At the r²SCAN50 level, ordered MgS0.75Te0.25 [P-4m2, #115] shows an onset energy of strong light absorption (abs. coeff. 10/μm) of 6.843 eV, an optical reflectivity at a wavelength of 589 nm of 9.765 %, a RI at 589 nm of 1.909, an extinction coefficient at 589 nm of 0.000, a RI at 193 nm of 2.474 and an extinction coefficient at 193 nm of 0.078.
At the r2SCAN level, the (11-20) facet of FePdTe2 [P-3m1, #164] (8.0-Å-thick slab) shows an electronic density of states near the Fermi level (within about 0.2 eV) of 0.728 states/eV per atom, a spin polarization around the Fermi energy of 29.34 % and a maximum site-projected spin moment of 3.287 μ_B.
At the HSE06 level, Co3Ti2Y [P4/mmm, #123] shows an electronic density of states near the Fermi level (within about 0.2 eV) of 0.275 states/eV per atom.
According to HSE06, neutral V_{Se} (site 1 of 2) in Pb7Se4Te3 [Immm, #71] (28-atom simulation cell) has a calculated max. energy gap near EF of 0.211 eV and a calculated electronic gap between occupied and empty levels of 0.101 eV.
At the HSE06 level, the (001) facet of IrYO4 [P21/c, #14] (3.6-Å-thick slab) (remark: doubtful: it includes the strain energy of another functional's geometry) shows a γ_surf of 0.90 J m-2.
According to HISS, CeAu4ZnGa [I-4m2] has an electronic density of states near the Fermi level (within about 0.4 eV) of 0.329 states/eV per atom, a spin polarization around the Fermi energy of 0.29 % and a maximum site-projected spin moment of 0.994 μ_B.
At the PBEsol level, GaCu2Y2 [C2/c, #15] shows an electronic density of states near the Fermi level (within about 0.2 eV) of 0.763 states/eV per atom, a Hill shear modulus of 31.38 GPa, a polycrystalline Young's modulus (Hill) of 83.95 GPa, a ν_VRH of 0.338, an isotropic aggregate VP of 4.419 km s⁻¹ and a shear sound speed (polycrystalline) of 2.188 km s⁻¹.
At the HSE06 level, Ba2HgAsP [Cmc21] shows a mean nearest-neighbour (NN) distance of phosphorus for a coordination number of 2 of 2.660 Å.
According to r²SCAN+D3(BJ), the (010) surface of CsRbO2Cl [Cm] (9.7 Å film) has a work function of 4.12 eV.
According to PBEsol, HfCs2Cl4Br2 [C2/m, #12] has a lowest zone-centre optic mode frequency (negative when imaginary) of 33.15 cm^-1.
At the r²SCANh level, PdLi2TeO6 [R3, #146] shows a calculated max. energy gap near EF of 3.349 eV and a calculated electronic gap between occupied and empty levels of 3.349 eV.
At the r2SCAN level, Zn2Ca3Si4 [C2/m, #12] shows a minimum atomic pair distance r_min of 2.353 Å.
At the EAM (force field) level, the (10-11) surface of Cu7Al6 [R-3m] (12.4 Å film) shows a γ_surf of 1.31 J m-2.
According to AM05, the (10-10) facet of ZnMgSSe [P63mc, #186] (3.5-Å-thick slab) has a conduction band minimum below the vacuum level of 2.84 eV.
At the r2SCAN level, the (010) facet of CuRh5 [C2/m, #12] (3.8-Å-thick slab) shows an electronic density of states near the Fermi level (within about 0.2 eV) of 1.899 states/eV per atom.
At the r2SCAN level, Au substituting for Mg (site 2 of 2) in β-MgMoO4 [C2/m] (1 in 4) shows an energy of substitution of 7.98 eV.